* rhombohedral SrSbO$_{3}$ (R3, No. 146): r2SCAN volume per atom 15 Å^3/atom
* tetragonal Cr$_{2}$As (P4/nmm, No. 129), vanadium-on-chromium substitution (9-fold site), substitution level 1/16: PBEsol (remark: doubtful) electronic density of states near the Fermi level (within about 0.4 eV) 0.892 states/eV per atom, spin polarization near E$_{F}$ -15.81 %, M$_{tot}$ per cell 5.323 μ_B, max. atomic spin moment m$_{s}$ 1.464 μ_B
* orthorhombic Cs$_{3}$H$_{2}$F (Immm, No. 71), (001) surface, slab thickness = 19.6 Å: BLYP (remark: doubtful) calculated lowest direct bandgap 2.674 eV
* hexagonal HfN (P6$_{3}$/mmc, No. 194), (11$\bar{2}$0) surface, slab thickness = 4.7 Å: r2SCAN (remark: doubtful) electronic density of states near the Fermi level (within about 0.2 eV) 0.320 states/eV per atom